Calculated properties

compound, system, theory, remark, change in vacuum-level discontinuity on dopant incorporation (surface with positive polarization charge minus surface with negative polarization charge) [eV]
Pca2_1 ZrO2 (001) slab in vacuum (6 cation layers), "polar axis c, 1×2 cell, with 2 × (OH⁻ added on the positive face and H⁺ added on the negative face), doped with 1 N for O and 1 F for O per 53 Å² cell, dopants in the middle layers", r²SCAN+rVV10, not checked against measurements; sensitive to the arrangement of H; its sign can depend on which middle layer the dopants took, -0.13
Pca2_1 ZrO2 (001) slab in vacuum (6 cation layers), "polar axis [001], 1×2 slab with 2 OH⁻ added to the positively poled face and 2 H⁺ to the negatively poled face, 2 Zr replaced by In and 1 O removed per 53 Å² cell, In in the outermost cation layer of the negatively poled face", r²SCAN on r²SCAN+rVV10 geometries, not checked against measurements; sensitive to the arrangement of H, -0.09
Pca2_1 ZrO2 (001) slab in vacuum (6 cation layers), "polar axis [001], 1×2 slab with 2 OH⁻ added to the positively poled face and 2 H⁺ to the negatively poled face, 2 Zr replaced by Gd and 1 O removed per 53 Å² cell, Gd in the outermost cation layer of the negatively poled face", PBEsol on r²SCAN+rVV10 geometries, not checked against measurements; includes a lasting rearrangement of the host; sensitive to the arrangement of H, -0.80